Computed values

formula; space group; system; functional; remark; result; observed
BeSnP2; I-42d; -; DFT-PBEsol; -; calculated smallest valence-to-conduction band gap at the same k-point 0.962 eV; -
GaHgScO4; R3m, no. 160; -; DFT-HSE06; -; calculated smallest valence-to-conduction band gap at the same k-point 2.316 eV; -
InSb (indium antimonide); -; (110) slab, approximately 11 Å thick; DFT-PBE; -; calculated bandgap energy 0.6 eV; -
Ge2Bi2S5; Cm, no. 8; -; DFT (LDA); -; heat of formation -0.3 eV per atom; -
Mn3Ge(0001) surface; P6_3/mmc, no. 194; 4.2 Å thick film; DFT-PBE; -; total magnetic moment per atom 1.8 μB/atom; -
GaVGe2; P3m1; -; PET-OMat-S (machine-learned potential); -; heat of formation 0.1 eV per atom; -
Cd2SrP2; -; (0001) slab, around 15 Å in thickness, indices relative to the ordered structure's axes, outermost Cd exchanged for Mg; HSE06@PBE; -; E_vac − E_CBM 2.4 eV; -
CdKSb(100) surface; P4/nmm, no. 129; 4.8 Å thick film; DFT-PBEsol; -; "average nearest-neighbor distance ⟨dNN⟩ 3.032 angstrom; vertical distance between the film's topmost and bottommost nuclei 2.859 angstrom; shortest interatomic distance d_min 2.820 angstrom"; -
GeTe3S; Cm, no. 8; -; rev-vdW-DF2; -; average layer spacing d_avg 11.41 angstrom; -
Mo3Nb2(001) surface; C2/m, no. 12; 13.7 Å thick film; DFT-r2SCAN; -; vacuum work function 3.7 eV; -
tetragonal bismuth oxide bromide; P4/nmm, no. 129; 2D form, number of layers: 2; DFT-r2SCAN; -; calculated bandgap energy 2.7 eV; bulk BiOBr (P4/nmm): band gap 2.87 eV
Cd2SeTe(11-20) surface; R3m, no. 160; 6.7 Å thick film; HSE06@PBE; -; calculated smallest valence-to-conduction band gap at the same k-point 2.147 eV; -
WZr2HfO8; P-4m2, no. 115; -; DFT-PBEsol; doubtful; unit cell dimension c 10.04 angstrom; -
ZnCdS2; P3m1, no. 156; substitutional manganese on the zinc site (Mn_Zn) (site 1 of 2), substituted fraction x = 1/8; SevenNet-l3i5 (machine-learned potential); -; energy of substitution 0.3 eV; -
Pb7La3(100) surface; Cmmm, no. 65; 9.5 Å thick film; PBE+rVV10L; doubtful: it includes the strain energy of another functional's geometry; surface energy σ 0.8 J/m2; -
GaSb (gallium antimonide); -; (110) slab, approximately 9 Å thick; DFT-PBE; -; calculated bandgap energy 0.5 eV; -